First-principles data

Crystal & Case & Functional & Remark & Net spin on the atom (in its Voronoi cell) [electrons] \\
\hline
β-N$_{4}$Si$_{3}$ & P$_{\mathrm{Si}}$-P$_{\mathrm{Si}}$ complex, charge +1, spin 1/2, about C1 symmetry, nucleus: Si with 4 N at 1.72 to 1.75 Å, 5.99 Å from the atom with the most spin & PBEsol on HSE06 geometries & this charge is never the stable one & 0.011 \\
4H-CSi & F$_{\mathrm{i}}$-C$_{\mathrm{i}}$ complex, 4H polytype, charge -2, spin 1/2, about Cs symmetry, nucleus: Si with 4 C at 1.84 to 1.89 Å, 4.39 Å from the atom with the most spin, mean of 2 alike & r2SCAN on HSE06 geometries & - & 0.016 \\